Computed values

Crystal & System & Functional & Remark & Distance between the attacked Ge and the leaving Se [Å] & Ge···Cl separation of the attacked centre and the guest molecule's Cl [Å] & Cl(molecule)–H(transferred) distance [Å] & d(Se_leaving–H_transferred) [Å] \\
\hline
a-GeSe & reaction Ge-Se + HCl → Ge-Cl + H-Se of one molecule with one Ge-Se bond, at one 2.4 Å bond picked as typical, with the attacked Ge bonded to 2 Se and 2 Ge, and the leaving Se to 2 Ge at an angle of 96° to the bond, with the molecule beside it, before it reacts & r²SCAN+rVV10 & a learned potential made the glass & 2.39 & 4.60 & 1.39 & 3.44 \\